Simulation summary

the gas-phase dissociative ionization e⁻ + TaCl(OH) → TaCl⁺ + OH + 2 e⁻ was studied in ωB97M-V//ωB97X-D3(BJ) (remark: not checked against measurements; a ground state's spin is unsure), where its thermochemical threshold energy at 0 K equals 13.03 eV.

electron-impact cracking of SiCl(NH2) gas to Si(NH2)⁺ + Cl + 2e⁻ was studied in PBE0-D3(BJ)//ωB97X-D3(BJ) (remark: not checked against measurements), where its thermochemical threshold energy at 0 K equals 11.42 eV.

Within ωB97M-V//ωB97X-D3(BJ), electron-impact cracking of CHBr2 gas to CBr2⁺ + H + 2e⁻ (remark: not checked against measurements) is found to have a thermochemical threshold energy at 0 K of 12.53 eV.

Within PBE0-D3(BJ)//ωB97X-D3(BJ), electron-impact cracking of CHF2O gas to CHF2⁺ + O + 2e⁻ (parent molecule: difluoromethoxy radical) (remark: not checked against measurements) is found to have a thermochemical threshold energy at 0 K of 13.04 eV.

dissociative electron capture by gaseous CH2FCHF to give CH2FCF + H⁻ (parent molecule: 1,2-difluoroethyl radical) was studied in B2GP-PLYP-D3(BJ)//ωB97X-D3(BJ) (remark: not checked against measurements), where its thermochemical threshold energy at 0 K equals 3.37 eV.

Within r2SCAN-D4//ωB97X-D3(BJ), the gas-phase reaction e + Cu(OH) → Cu⁺ + OH + 2e (remark: not checked against measurements) is found to have a thermochemical threshold energy at 0 K of 11.43 eV.

Within CCSD(T)//ωB97X-D3(BJ), the gas-phase ion-pair formation e⁻ + AlMe2(PH3) → AlMe(PH3)⁺ + CH3⁻ + e⁻ (remark: not checked against measurements) is found to have a thermochemical threshold energy at 0 K of 8.78 eV.

the gas-phase dissociative ionization e⁻ + Si(SiCl3)Cl2 → SiCl2⁺ + SiCl3 + 2 e⁻ was studied in ωB97M-V//ωB97X-D3(BJ) (remark: not checked against measurements), where its thermochemical threshold energy at 0 K equals 11.04 eV.

Within ωB97M-V//ωB97X-D3(BJ), the gas-phase dissociative electron attachment e⁻ + AgI → Ag + I⁻ (remark: not checked against measurements) is found to have a thermochemical threshold energy at 0 K of -0.47 eV.

Within CCSD(T)//ωB97X-D3(BJ), the gas-phase ion-pair formation e⁻ + SnMe3I → SnMe2I⁺ + CH3⁻ + e⁻ (remark: not checked against measurements) is found to have a thermochemical threshold energy at 0 K of 9.68 eV.

Within CCSD(T)//ωB97X-D3(BJ), the gas-phase dissociative electron attachment e⁻ + TiMeF2 → TiF2 + CH3⁻ (remark: not checked against measurements) is found to have a thermochemical threshold energy at 0 K of 2.82 eV.

Within PBE0-D3(BJ)//ωB97X-D3(BJ), the gas-phase dissociative ionization e⁻ + SbCl2(OEt) → SbCl2 + OEt⁺ (rearranged) + 2 e⁻ (remark: not checked against measurements) is found to have a thermochemical threshold energy at 0 K of 9.33 eV.

dissociative electron capture by gaseous NbF4Cl to give NbF3Cl + F⁻ was studied in B2GP-PLYP-D3(BJ)//ωB97X-D3(BJ) (remark: not checked against measurements), where its thermochemical threshold energy at 0 K equals 1.78 eV.

the appearance of Cl⁺ from gaseous HfCl(NH2)3 under electron impact (co-products: Hf(NH2)3 + 2 e⁻) was studied in ωB97M-V//ωB97X-D3(BJ) (remark: not checked against measurements), where its thermochemical threshold energy at 0 K equals 18.54 eV.

Within B2GP-PLYP-D3(BJ)//ωB97X-D3(BJ), the gas-phase dissociative ionization e⁻ + RhCp(C2H4)2 → Rh(C2H4)2 + Cp⁺ + 2 e⁻ (remark: not checked against measurements) is found to have a thermochemical threshold energy at 0 K of 12.01 eV.

e + CHF=CH → F + C2H2+ + 2e (dissociative ionization, gas phase) (parent molecule: 2-fluorovinyl radical) was studied in r2SCAN-D4//ωB97X-D3(BJ) (remark: not checked against measurements), where its thermochemical threshold energy at 0 K equals 13.41 eV.